{"formula": "6L WSe2 (AbA/BcB/CaC/AbA/BcB/AbA)", "case": "site order: bottom to top, uppercase = anion", "xc": "rev-vdW-DF2", "remark": "not checked against measurements", "mean electrostatic potential at layer 2's atoms minus layer 1's (from the bottom) [mV]": -42.8, "mean electrostatic potential at layer 3's atoms minus layer 2's (from the bottom) [mV]": -53.4, "mean electrostatic potential at layer 4's atoms minus layer 3's (from the bottom) [mV]": -53.2, "mean electrostatic potential at layer 5's atoms minus layer 4's (from the bottom) [mV]": -51.6, "mean electrostatic potential at layer 6's atoms minus layer 5's (from the bottom) [mV]": 40.9}
{"formula": "a 6-layer stack of BN in Ab Bc Ca Bc Ca Ab stacking", "case": "sites lettered from the bottom, anions in capitals", "xc": "rev-vdW-DF2", "remark": "not checked against measurements", "mean electrostatic potential at layer 2's atoms minus layer 1's (from the bottom) [mV]": 163.0, "mean electrostatic potential at layer 3's atoms minus layer 2's (from the bottom) [mV]": 137.3, "mean electrostatic potential at layer 4's atoms minus layer 3's (from the bottom) [mV]": -130.8, "mean electrostatic potential at layer 5's atoms minus layer 4's (from the bottom) [mV]": 134.7, "mean electrostatic potential at layer 6's atoms minus layer 5's (from the bottom) [mV]": 107.9}